Calculated properties

According to DFT-LDA, a two-dimensional structure of CdGeI6 has an electron affinity of 5.64 eV.
At the SCAN level, a two-dimensional structure of gallium monosulfide shows an electron affinity of 3.61 eV.
At the PBEsol+SOC level, a two-dimensional structure of Sn3S2Se4 (ε_biax = -0.8% in plane) (remark: doubtful) shows an electron affinity of 5.08 eV.
At the DFT-LDA level, a two-dimensional structure of ordered Sn0.5Ge0.5S (uniaxially strained in-plane by +0.75%, normal to a shortest lattice vector) shows an electron affinity of 4.16 eV.